DFT results

Compound; Space group; Functional; Formation enthalpy [eV per atom]
InGa5Sb6; P3m1, trigonal; r2SCAN; -0.22